DFT results

Q: What does r2SCAN give for calcium azide (space group Ccce, no. 68) (gap: own, wavelength: 589, thickness: 500)?
A: The calculated height of the onset of absorption above the band gap is 0.92 eV, the calculated Kane energy of the transition across the least direct gap is 0.06 eV, the spread of the onset of absorption between polarisations is 0.79 eV, the absorption coefficient at 589 nm is 0.00 per μm, the limiting solar efficiency of a film 500 nm thick is 0.2 % and the refractive index at 589 nm is 2.07.

Q: What does r2SCAN give for TiSb2O5 (space group Pbcn)?
A: The volume is 14.4 Å³ per atom.

Q: What does PBEsol give for Ga3Y2Li (space group P3m1, no. 156)?
A: The phonon-limited resistivity at 300 K along the best direction is 32.04 μΩ cm, the ratio of the highest to the lowest resistivity by direction is 4.01, the phonon-limited resistivity at 77 K by Ziman's formula is 7.10 μΩ cm, the rise of the phonon-limited resistivity with temperature at 300 K is 0.36 % per K, the Drude lifetime of the electrons at 300 K is 19.6 fs and the plasma energy in PBEsol is 2.42 eV.

Q: What does r2SCAN give for silver niobate (space group R3c, no. 161)?
A: The density-of-states mass of the electrons is 5.78 mₑ, the electron mass in the lightest direction is 0.97 mₑ, the electron mass in the heaviest direction is 1.57 mₑ, the electrons' distance to the next band at their edge is 0.00 eV, the density-of-states mass of the holes is 8.51 mₑ and the hole mass in the lightest direction is 2.37 mₑ.

Q: What does Boltzmann equation in PET-MAD (on a structure that the potential relaxed and DFT didn't) give for cadmium cyanamide (space group R-3m, no. 166) (temperature: 300)?
A: The mean lattice thermal conductivity at 300 K by the Boltzmann equation in a learned potential is 5.90 W/(m K), the lattice thermal conductivity in its best direction at 300 K by the Boltzmann equation in a learned potential is 7.20 W/(m K), the lattice thermal conductivity in its worst direction at 300 K by the Boltzmann equation in a learned potential is 5.20 W/(m K), the ratio of the best direction's lattice thermal conductivity to the worst's at 300 K by the Boltzmann equation in a learned potential is 1.39, the mean lattice thermal conductivity with one isotope of each element at 300 K by the Boltzmann equation in a learned potential is 5.90 W/(m K) and the mean width of the phonons, as a share of their frequency, at 300 K by the Boltzmann equation in a learned potential is 4.5 %.

Q: What does r2SCAN give for MgLi4P2 (space group R3m, no. 160)?
A: The electronic permittivity by r2SCAN is 6.63.

Task: estimate the LDA result for Nb4HfC3N2 (space group R-3m, no. 166).
Answer: depth of absorption at 30.4 nm by TDDFT 6.0 nm, depth of absorption at 58.4 nm by TDDFT 6.6 nm, reflectance at 30.4 nm by TDDFT 4.17 % and reflectance at 58.4 nm by TDDFT 30.8 %

Task: estimate the r²SCAN with independent particles and HSE06's gap, at long wavelengths result for Hg2Sb4O5Br4 (space group C2/c, no. 15).
Answer: long-wave birefringence by independent particles 0.275 and long-wave refractive index by independent particles 2.17

Q: What does PBEsol give for NbInPbS2 (space group R3m, no. 160)?
A: The net magnetic moment is 0.00 μB per atom.

Q: What does r2SCAN give for PbPtRhSb (space group P3m1, no. 156)?
A: The net magnetic moment is 0.00 μB per atom.

Q: What does r2SCAN give for Ir2ThB2C (space group I4/mmm, no. 139)?
A: The resistivity at 300 K of a square wire 8 nm wide in r2SCAN is 36.4 μΩ cm.

Task: estimate the r2SCAN result for SnIn6Cs (space group R-3m, no. 166).
Answer: volume 34.0 Å³ per atom